{"formula": "substitutional S on the Si sublattice at the (211) twin boundary in C11b WSi2", "case": "Γ = 1/0.85 atoms/nm²", "xc": "r²SCAN", "remark": "not checked against measurements", "surface binding energy of the solute with respect to a substitutional site in bulk WSi2, most stable site on either fracture surface, negative for binding [eV]": -3.19}